First-principles data

Formula & System & Functional & Remark & Result \\
\hline
transition state in the aqueous oxidation of the Si-H bond of SiH-H on an edge of a ten-atom cage cut from silicon and capped with H, as on a (100) face (a cluster model of silicon) by peracetic acid with HF & 3 further explicit waters, etchant at 1 mol/L, its parts already together, one-step oxidation; at this point: Si-O forms, H-O forms, Si-H breaks, O-O breaks and 4 H transfers & ωB97M-V/SMD//B3LYP-D4 & - & Si-H Wiberg bond order (bond to the leaving group) 0.66; intrinsic atomic orbital charge on the central Si 0.56 e; intrinsic atomic orbital charge on the leaving H -0.11 e; Si-O Wiberg bond order (forming bond) 0.43 \\
V_O + NH complex near the a-SiO₂/a-InGaZnO₄ interface & z = 3.3 Å into amorphous InGaZnO₄, with z = 0 at interface 1 & HSE06 & one site in one model; shallow levels aren't counted; the passivant doesn't stay bonded at the defect; includes a wider rearrangement of the stack; a more oxidized form may be more stable; its depth differs with its charge & stable charge with the Fermi level at the VBM of amorphous InGaZnO4 6 e \\
β-Si₃N₄(0001) surface terminated with 6.0 OH and 6.0 NH per nm² & gain peak (mostly the N-H stretch of weakly hydrogen-bonded NH bonded to two Si) in the infrared difference spectrum (after less before, reacting groups only, field normal to the surface, 20 cm-1 line width) of the step O-H* + SiMe3(NMe2) → O-SiMe3* + HNMe2, 1.5 nm² supercell & r2SCAN+rVV10 & not checked against measurements; the product may have lower forms & infrared intensity gained (per cell, as that of one line of the same height) 28 km/mol \\
bilayer of WSiGeN4 (N-Si-N-W-N-Ge-N from the bottom) in AbBcBbA CbBaBbC stacking & stacking written from the bottom layer up, anion sites capitalized & optB86b-vdW & not checked against measurements & energy relative to AbBcBbA BaAcAaB stacking 40.32 meV per unit cell; interlayer spacing between the facing atomic planes 3.048 Å; electrostatic potential step (vacuum above minus below) -978.6 mV; interlayer shear mode of rigid layers 8.3 cm-1; interlayer breathing mode of rigid layers 24.1 cm-1 \\